Simulation summary

Formula & Space group & System & Method & Remark & Surface energy [J/m2] \\
\hline
As2 Cd2 K1 Rb1 (112̄0) surface & P3̄m1 & d_slab = 4.5 Å & HISS & doubtful: it includes the strain energy of another functional's geometry & 0.38 \\
TiW2CrN2 & P4mm & (110) surface, 6.3 Å film & GAM & doubtful: it includes the strain energy of another functional's geometry & 2.31 \\
Ti4AlSnC2 & P-6m2 & (11-20) surface, 7.7 Å film & r2SCAN meta-GGA & - & 2.31 \\
Al1 Ru2 Ta3 (110) surface & P4/mmm & d_slab = 4.2 Å & HSE12s+SOC & doubtful: it includes the strain energy of another functional's geometry & 2.48 \\
HgIn4P4S & R3m & (11-20) surface, 6.2 Å film & DFT (PBEsol) & - & 0.64 \\
Al2 Ga2 Mg1 (100) surface & I4/mmm & d_slab = 10.3 Å & PET-OMat-S (machine-learned potential) & - & 0.74 \\
Ga1 In5 Sb6 (100) surface & C2 & d_slab = 20.5 Å & HSE06 hybrid DFT & doubtful: it includes the strain energy of another functional's geometry & 0.43 \\
CrIr2Pd & R-3m & (11-20) surface, 8.0 Å film & r2SCAN meta-GGA & - & 2.64 \\